Simulation summary

Crystal  Case  Functional  Remark  Result
non-crystalline In-Ga oxide of metal composition In:Ga = 2:1  O atom (bonded to 4 In; 3.34 Å from the defect) at interstitial H (charge +1; as a hydroxyl; nearest metals In at 2.5 Å, Ga at 2.6 Å, In at 2.6 Å, Ga at 2.8 Å and In at 2.8 Å)  HSE06 on r²SCAN geometries  such values missed their lab check; a learned potential made the glass  ¹⁷O C_Q 2.88 MHz
non-crystalline Ga-Zn oxide of metal composition Ga:Zn = 2:1  O atom (bonded to 2 Ga and 1 Zn at 1.82 to 1.99 Å) (the lower in coupling of 2 such), defect-free, melt-quenched sample 6  r²SCAN with semicore states  such values missed their lab check; a learned potential made the glass; the sign means little, as η is near 1  ¹⁷O C_Q 5.31 MHz
amorphous In-Ga-Zn oxide (In:Ga:Zn = 2:3:1)  O atom (bonded to 2 In and 2 Ga; 2.63 Å from the defect) at an O vacancy with one H 2.1 Å away (charge -1; as H on metal; the missing O was bonded to 1 In and 2 Ga; the metals nearest to the vacant site are Ga at 1.6 Å, Ga at 1.6 Å, In at 2.3 Å, Ga at 3.5 Å and Ga at 3.8 Å)  r²SCAN  such values missed their lab check; a learned potential made the glass; metals trap two of the electrons, and in HSE06 such forms are almost never as stable as charge +1; the sign means little, as η is near 1  ¹⁷O C_Q 2.13 MHz; quadrupolar asymmetry 0.95